Computed values

At the r2SCAN level, the (001) surface of LiLuO2 (I41/amd) shows an ionisation energy of 4.2 eV. At the r2SCAN level, hexagonal SrCo2Al9(21-30) (P6/mmm, #191) (spin-restricted) shows an E_surf of 1.5 J/m^2. At the derived from first-order quasi-harmonic phonons in HSE06 (with r2SCAN's k-mesh correction) level, orthorhombic SiPN3 (Pna2_1, #33) shows a HSE06 thermoelastic relaxation strength Δ at room temperature of 0.16 parts per thousand. At the Boltzmann equation in PET-OMat, on a structure that the potential relaxed and DFT didn't level, monoclinic Ni4Se2ClO6F3 (Pc, #7) (temperature: 300) shows an off-diagonal share of the lattice thermal conductivity at room temperature in an MLIP-based BTE calculation of 20.15 %, a fraction of the scattering of heat-carrying phonons arising from four-phonon (4ph) processes at room temperature in a Boltzmann transport calculation with a machine learning interatomic potential (MLIP) of 6.9 %, a phonon mean free path at which the normalized cumulative κL reaches 0.5 (BTE with an MLFF, T = 300 K) of 21.7 nm, a κ_lat (a axis, 300 K, MLIP-BTE) of 1.88 W/mK, a BTE-calculated LTC along the b axis at room temperature using a machine-learning force field (MLFF) of 2.14 W/mK and a lattice thermal conductivity along [001] at room temperature obtained by solving the BTE with MLIP force constants of 2.56 W/mK. At the r2SCAN level, orthorhombic Cr3BeSiB4 (Imm2, #44) shows an E_f of -0.3 eV per atom. At the r2SCAN level, tetragonal Ba3RuH6O (P4/mbm, #127) shows an E_f of -1.0 eV per atom. At the r2SCAN0 level, cubic HoLuF6 (Fm-3m, #225) shows a clamped-ion dielectric permittivity ε(∞) of 1.83, a lowest Γ-point optical vibrational wavenumber of 27 cm^-1 and a maximum zone-center phonon frequency with LO-TO splitting of 621 cm^-1. At the r2SCAN+rVV10 level, monoclinic CsScO2 (P2_1/c, #14) shows a mass per unit volume of 4.02 g/cm³ and a cohesive energy Ec of 5.58 eV per atom. According to r2SCAN, Be2PCl (I-42d) has an E_f of -0.7 eV per atom. At the r2SCAN level, trigonal FeCoAl(11-20) (P3m1, #156) shows a work function φ of 4.7 eV. At the B3LYP level, Pb2HfO4 (Pbam) shows a calculated minimum direct band gap of 3.32 eV, a bandgap calculated with spin–orbit coupling (SOC) of 3.21 eV, a mass per unit volume of 8.61 g/cm³ and a decomposition energy ΔEd (compound minus competing phases) of 92 meV/atom. According to r2SCAN, Sc2B2N (R-3m) has a bulk modulus B of 200 GPa.